First-principles data

sphalerite-type AlN with Lu occupying 33.3% of the cation sublattice, no applied stress, one SQS realization with cell contents Al32Lu16N48 by HSE06 on r2SCAN+rVV10 geometries (remark: not checked against measurements) → E − E_wz 102.5 meV per formula unit
H2O adsorbed on α-cristobalite SiO2(101) with 2.4 OSiMe3 and 2.4 OH per nm², coverage 0.61 per nm², intact by r2SCAN+rVV10 (remark: one of several forms of this termination) → net Bader charge of the adsorbate 0.01 e, vacuum level shift upon adsorption 0.02 eV
the transition state in the aqueous cleavage of the Si-Si bond of SiH(SiH3)2-SiH3 (a cluster model of silicon) by acid hydrolysis with H3O⁺, 3 further explicit waters, etchant at 1 mol/L, direct path with no adduct; at this point: Si-O forms, Si-Si breaks and 2 H transfers by ωB97M-V/SMD//B3LYP-D4 → WBI of the Si–Si bond to the leaving group 0.23, partial charge on the central Si from IAO population analysis 0.48 e, net atomic charge of the leaving Si from IAO population analysis -0.01 e, WBI of the forming Si–O bond 0.48
interstitial O near the interface of amorphous Al2O3 on amorphous InGaZnO4, 5.0 Å into the amorphous Al2O3 from interface 2, bonded to 2 Al + 1 O at charge 0, bonded to 3 Al at charge -2 by hybrid DFT (HSE06) (remark: one site in one model; a metastable level; not converged with the cell's size; this method missed its lab check; includes rebonding) → mass-weighted distortion ΔQ (0/-1) 16.7 amu^½ Å
gaseous B(PH3)⁻, triplet, anion of: (phosphine)boron by ωB97X-D3(BJ) → net atomic charge of boron in the Hirshfeld scheme -0.75 e, Hirshfeld partial charge on the phosphine ligand -0.25 e, net Hirshfeld spin population at the B site 1.16, PH3 ligand spin population (Hirshfeld) 0.84
Cl-covered Ir(111) at a coverage of 7.9 Cl atoms/nm², starting from the clean surface, removal of one surface atom as IrCl3(g), simulation cell with a 0.76 nm² cross-section parallel to the surface by rev-vdW-DF2//r2SCAN+rVV10 (remark: not checked against measurements; an upper bound) → ΔE_rem (minimum over sites found, any ligands supplied by the surface) 6.34 eV
Al(N(CH3)2)(Me-amd) adsorbed on Al-terminated θ-CuAl2(001), Me-amd: N,N'-dimethylacetamidinate by optB88-vdW//rev-vdW-DF2 (remark: the same calculation in rev-vdW-DF2 missed its lab check) → formation energy (reference phases: Al(s), CH4(g), NH3(g), H2(g)) 3.07 eV
GeS2 glass, reaction Ge-S + H2O → Ge-OH + H-S of one molecule with one Ge-S bond, at the bond giving the lowest saddle point located by r2SCAN on r2SCAN+rVV10 geometries (remark: barely checked against measurements; a learned potential made the glass; probably about 0.2 eV too low, to judge by coupled cluster on molecules; the attacked bond doesn't fully break) → activation energy relative to the molecule's lowest-energy state next to the bond 1.15 eV
gas-phase reaction Si(SiH3)F3 → SiF3 + SiH3 by a collision-limit estimate on ωB97M(2)//PBE0-D3(BJ) (remark: not checked against measurements) → log10 of the upper limit to the high-pressure-limit rate constant (s⁻¹) at 200 °C -19.8, log10 of the upper limit to the high-pressure-limit rate constant (s⁻¹) at 300 °C -13.1, log10 of the upper limit to the high-pressure-limit rate constant (s⁻¹) at 400 °C -8.5
the aqueous oxidation of the Si-H bond of SiHF2-H by H2O2, 3 further explicit waters, etchant at 1 mol/L, multistep oxidation by B3LYP-D4/C-PCM (remark: this method missed its lab check) → free energy rise between the two structures that determine the ωB97M-V barrier (25 °C) 70.8 kJ/mol
Sc adatom on (111)-oriented L12 Al3Sc with a mixed Al/Sc outermost layer, ideal bulk termination by DFT (r2SCAN) (remark: not checked against measurements) → Vineyard pre-exponential factor 40 THz, magnitude of the imaginary barrier frequency 2.2 THz
solid Rh(acac)(C2H4)2, orthorhombic molecular crystal, Pnma (No. 62), Z = 4 by rev-vdW-DF2 → average length of the Rh–O bonds 2.043 angstrom, average length of the Rh–C bonds 2.119 angstrom, closest intermolecular C···H contact 2.74 angstrom, closest intermolecular O···H contact 2.50 angstrom, smallest intermolecular C–C separation 3.67 angstrom, closest intermolecular Rh···C contact 3.72 angstrom